Within r2SCAN, Li2Si (R-3m) is found to have a calculated E_gap of 0.00 eV.
KLiO (P4/nmm) was studied in HSE06, where its calculated E_gap equals 3.17 eV.
Within HSE06, Dy2MgO2Cl4 (P-3m1) (remark: 4f levels left out) is found to have a calculated E_gap of 5.75 eV.
NaTaO2 (R3m) was studied in HSE06, where its calculated E_gap equals 2.37 eV.
LuZnAsO (R-3m) was studied in r2SCAN, where its calculated E_gap equals 0.76 eV.
Within HSE06, molybdenum diselenide (P31m) is found to have a calculated E_gap of 0.60 eV. Experimentally, MoSe2 (2H, P63/mmc) has a band gap of 1.1 eV (indirect, bulk).
Within HSE06, Sr2AuAs (Fm-3m) is found to have a calculated E_gap of 0.78 eV.
Within HSE06, B4 magnesium sulphide is found to have a calculated E_gap of 4.53 eV.
Within HSE06, KCuAu2S2 (P2/c) is found to have a calculated E_gap of 2.06 eV.
Within G0W0 with spin-orbit coupling, CaHSeI (P3m1) is found to have a calculated E_gap of 5.72 eV.
TlHg5Cl11 (C2/m) was studied in HSE06, where its calculated E_gap equals 3.72 eV.
Within r2SCANh, NaAlTe2 (I4/mcm) is found to have a calculated E_gap of 2.29 eV.
Within HSE06, CaLaO2I (Cmcm) is found to have a calculated E_gap of 4.61 eV.
Within HSE06, KIr(SO4)2 (C2/m) is found to have a calculated E_gap of 3.73 eV.
Within r2SCAN, MgBCH (P2/m) is found to have a calculated E_gap of 1.89 eV.
Within HSE06, AcTaO4 (C2/c) is found to have a calculated E_gap of 6.25 eV.